formula  case  method  remark  defect transition level (+2/+1) above EV of In0.5Ga0.5As [eV]  defect transition level (+1/0) above EV of In0.5Ga0.5As [eV]
arsenic on the gallium site near the Al2O3/In0.5Ga0.5As(110) interface  In0.5Ga0.5As side of interface 2, 9.1 Å in, lower In0.5Ga0.5As (110) face against Al2O3, 4 As first neighbours  HISS  one site in one model; the same calculation in HSE06 missed its lab check  0.32  0.69